Computed values

Within HSE06-D3(BJ)//r2SCAN+rVV10, the reaction CH3* + H* → CH4(g) (recombinative desorption) at two bonded surface atoms (Ga-CH3 and Bi-H) on otherwise uncovered (110) surface of GaAs (1.35 nm² cell) (remark: r2SCAN+rVV10 missed its lab check on barriers) is found to have a reaction barrier of 0.95 eV and an Ea,rev (from adsorbed products) of 1.90 eV.
An O atom (bonded to 1 Ga and 2 Zn; 3.86 Å from the defect) at interstitial H (charge +1; as a hydroxyl; nearest metals Zn at 2.4 Å, Zn at 2.5 Å, Zn at 2.5 Å, Ga at 3.0 Å and Zn at 3.0 Å) in amorphous Ga-Zn oxide (Ga:Zn = 1:1) was studied in LAK on r2SCAN geometries (remark: such values missed their lab check; a learned potential made the glass), where its ¹⁷O QCC (C_Q) equals 4.86 MHz.
[Ge(C₆H₄O₂)(H₂O)] dissolved in water (trigonal pyramidal, singlet, ligand bound by 2 phenolic O; ligand, in any protonation state: catecholate) was studied in B3LYP-D4/C-PCM with 12 explicit outer waters, where its mean bond length from Ge to the ligand's phenolic O equals 1.940 angstrom, its average Ge–OH₂ bond length equals 2.054 angstrom, its number of solute–outer water hydrogen bonds with the solute as donor equals 2 and its number of H-bonds accepted by the solute from the outer waters equals 3.
Within rev-vdW-DF2//r2SCAN+rVV10, the reaction HF(g) → HF(surface, split or whole) on initially clean m-ZrO₂(001) with 16.8 HF/nm² adsorbed (rearranged structure) (1.07 nm² cell) (remark: not checked against measurements; a rebuilt layer, which a real surface needn't reach) is found to have an avg. reaction energy, zero to current coverage of -1.34 eV and a mean energy change of the reaction on going from 11.2 nm⁻² to this coverage of -0.95 eV.
N incorporated on the O sublattice paired with an interstitial Li atom in monoclinic Ga₂O₃ (charge +1, spin 1/2, on the O site with 3 Ga at a mean 1.87 Å, about C1 symmetry, nucleus: Ga with 4 O at 1.82 to 1.88 Å, 3.41 Å from the atom with the most spin) was studied in r2SCAN on HSE06 geometries (remark: the isotropic part lacks core polarization; in a test radical the isotropic part was over 25% off the all-electron value), where its ⁶⁹Ga isotropic hyperfine coupling equals -7.99 MHz and its b(⁶⁹Ga) (axial hf term, A∥ = a + 2b) equals 0.42 MHz.
Within r2SCAN+rVV10, the etch step (*N)SiF3 + CHF3(g) → *N(CHF2) + SiF4(g) (CHF3 breaking the last Si-N back bond; once the site has reacted with 2 HF) on F/NH-terminated a-Si₃N₄ (4.3 F/nm², 4.3 NH/nm²) (at the Si that starts bonded to F at 1.57, F at 1.58, F at 1.58 and N at 1.67 Å, whose 1.67 Å bond breaks, 1.16 nm² cell) (remark: its edge-sharing tetrahedra may be unusually reactive; one patch of a glass that a learned potential made; one site of one small amorphous model; the surface is metastable, as it has a lower form) is found to have a theoretical thin-slab band gap including surface states after the reaction step and removal of any gaseous product of 4.24 eV.
The recoil ejection of GeCl from the surface of Cl/Ge(100) at a coverage of 3.1 nm⁻² (substrate initially bare with p(2×2) buckled dimers) (kick along the outward normal to the group GeCl as a whole, which has 3 Ge-Ge bonds to the surface and whose Ge lies 2.03 Å below the highest atom, 1.28 nm² cell at 0 K, one trajectory after a recoil of 6.1 eV) was studied in r2SCAN molecular dynamics, where its Ek of GeCl normal to the surface (t = 185.32 fs) equals 0.65 eV and its Ek of GeCl normal to the surface (t = 238.91 fs) equals 0.43 eV.
Within RPBE on r2SCAN geometries, interstitial Rh in HfC (space group Fm-3m) (remark: not checked against measurements; it pushes an atom of C off its site) is found to have a dissolution energy of Rh, referenced to bulk Rh of 7.04 eV.